Computed values

When a C atom (in C2H6N; bonded to 3 H and N; one of 2 alike) of the adsorbed product of the step SiMe3* → SiMe2* + Me* (earlier: SiMe3(NMe2) dissociates at its bond to NMe2) on bare (0001)-oriented cobalt surface (coverage 1.19 per nm²) is calculated with RPBE ΔSCF on r2SCAN+rVV10 geometries (remark: its lab check passed, but had no case like this; the product may have lower forms), the C 1s core-level binding energy (CLBE, Fermi-level reference, aligned to one measured peak) is 285.10 eV.
When a metal–ferroelectric–metal stack (P4mm BaTiO3 (001) film, CoAl (001) electrodes with Co termination, short-circuited) (17 cation planes thick, ending in TiO2, CsCl-type CoAl strained to fit the film, abrupt single-domain model) is calculated with RPBE on r2SCAN+rVV10 geometries (remark: the same calculation in HSE06 missed its lab check; carriers spilled into the film in r2SCAN+rVV10, so barriers and fields reflect a pinned band edge, not the interface), the electron Schottky barrier height with polarization pointing away from the interface is 0.46 eV, the EC − EF at the interface that the polarisation points towards is -0.14 eV, the p-type Schottky barrier with polarisation pointing away from the interface is 1.43 eV and the depth of the valence-band maximum below the electrode Fermi level (P toward the interface) is 2.03 eV.
We ran transition-state theory on r2SCAN+rVV10 on the reaction [C11H19O2]* + MoCl5 → Cl* + [C11H19O2]MoCl4 at a full inhibitor layer of 2,2,6,6-tetramethyl-3,5-heptanedione (enol) (bound by Hthd + NH2* → C11H19O2* + NH3; 1.7 per nm²) on a-Si3N4 with an areal density of 4.3 per nm² for NH2 and 4.3 per nm² for NH (1.16 nm² cell, gas at 10 Pa) (remark: not checked against measurements; a structure isn't fully relaxed; from a constrained structure, not a true saddle; its edge-sharing tetrahedra may be unusually reactive; its electronic state is in doubt; one patch of a glass that a learned potential made; the final products' energy is unknown; the slab has a lower form; with estimated vibrations) and found that its log10 of the net rate per site in s⁻¹ at 250 °C, ignoring competing reactions is -45.4, its log10 of the net rate per site in s⁻¹ at 400 °C, ignoring competing reactions is -35.8 and its log10 of the net rate per site in s⁻¹ at 550 °C, ignoring competing reactions is -29.6.
We ran HSE06 on r2SCAN geometries on an O atom (bonded to 3 In; 3.20 Å from the defect) at an O vacancy holding one H (charge +1; as H on metal; the missing O was bonded to 3 In and 1 Zn; nearest metals In at 2.0 Å, Zn at 2.5 Å, In at 2.6 Å, In at 2.8 Å and In at 3.0 Å) in amorphous indium zinc oxide with an atomic In:Zn ratio of 5:1 (remark: such values missed their lab check; a learned potential made the glass) and found that its ¹⁷O quadrupole coupling C_Q (eQV_zz/h) is 5.33 MHz.
We ran HSE06-D3(BJ)//r2SCAN+rVV10 with a ωB97M-V cluster correction on the etch step (*Si)2SiF2 + H2O(g) → (*Si)SiF2(OH) + *SiH (H2O breaking the Si-Si back bond; once the site has reacted with 1 F2) on Si(111) with a monolayer of F (one on each outermost Si atom) (1.15 nm² cell) (remark: not checked against measurements; an adsorbed atom starts beneath the surface; other bonds change too) and found that its ΔE (separated reactants → product) is -0.93 eV.
When CH3CCHCCH2(a) → CH2CCHCCH2(a) + H(a) on the Al-terminated (001) face of θ-CuAl2 is calculated with r2SCAN+rVV10//rev-vdW-DF2 (remark: the same calculation in rev-vdW-DF2 missed its lab check), the activation barrier relative to the adsorbed reactant is 1.08 eV.
We ran LAK on r2SCAN geometries on an O atom (bonded to 1 In and 2 Ga; 3.00 Å from the defect) at interstitial H (charge -1; as H on metal; nearest metals Zn at 1.7 Å, Ga at 1.7 Å, Ga at 3.1 Å, Ga at 3.4 Å and Zn at 3.5 Å) in amorphous In-Ga-Zn oxide (In:Ga:Zn = 2:2:1) (remark: such values missed their lab check; a learned potential made the glass; usually not the lowest form at this charge) and found that its ¹⁷O quadrupole coupling C_Q (eQV_zz/h) is 5.00 MHz.
When cyclo[CCHCHCHCHCH] adsorbed on Al-terminated γ-TiAl(110) is calculated with optB88-vdW//rev-vdW-DF2 (remark: the same calculation in rev-vdW-DF2 missed its lab check), the formation energy with CH4(g) and H2(g) as reference states is 6.50 eV.